Calculated properties

| Formula | Symmetry | System | Method | Result | experiment |
|---|---|---|---|---|---|
| Zn2Sn3O8 | P63mc | at 300 K | r²SCAN | lattice thermal conductivity within one 100 nm grain (a) 5.6 W/(m K); lattice thermal conductivity within one 100 nm grain (b) 5.6 W/(m K); lattice thermal conductivity within one 100 nm grain (c) 2.8 W/(m K) | - |
| ZnInGaO4 | R3m | - | r²SCAN | percent change of axes for 1 percent of volume (a) 0.33; percent change of axes for 1 percent of volume (c) 0.34 | - |
| gamma-Ge3N4 | Fd-3m | holes | HSE06 + SOC | Seebeck coefficient at 600 K (doping 1e+18 per cm³) 828 μV/K; Seebeck coefficient at 600 K (doping 1e+19 per cm³) 630 μV/K; Seebeck coefficient at 600 K (doping 1e+20 per cm³) 431 μV/K; Seebeck coefficient at 600 K (doping 1e+21 per cm³) 236 μV/K | - |
| K2Ag2GeS4 | Fddd | - | HSE06 | electronic permittivity 4.52; refractive index 2.13; birefringence 0.139; reflectance below the gap 0.130; electronic polarisability 29.0 Å³ per formula unit | - |
| Mg2PN3 | Cmc21 | electrons in the conduction band | r²SCAN + SOC | highest power factor over relaxation time (with a coefficient of at least 100 microvolt per K, 300 K) 2.6 ×10¹⁰ W/(m K² s); highest power factor over relaxation time (with a coefficient of at least 100 microvolt per K, 600 K) 35 ×10¹⁰ W/(m K² s) | - |
| TmBi2O4Cl | P4/mmm | T = 600 K | r²SCAN | frequency below which heat is carried in 100 nm grains (50%) 72 cm-1; frequency below which heat is carried in 100 nm grains (90%) 350 cm-1 | - |
| Tl3TaS4 | I-43m | hole carriers | HSE06 + SOC | Seebeck coefficient at 300 K (doping 1e+18 per cm³) 680 μV/K; Seebeck coefficient at 300 K (doping 1e+19 per cm³) 482 μV/K; Seebeck coefficient at 300 K (doping 1e+20 per cm³) 286 μV/K; Seebeck coefficient at 300 K (doping 1e+21 per cm³) 109 μV/K | - |
| hexagonal gadolinia | - | - | PBEsol | electronic permittivity 5.04; ionic permittivity 17.5; refractive index 2.24; birefringence 0.041; reflectance below the gap 0.147; electronic polarisability 9.48 Å³ per formula unit | Gd2O3 (Ia-3): refractive index = 1.96; Gd2O3 (phase not stated): electronic permittivity = 4.4 (from n squared) |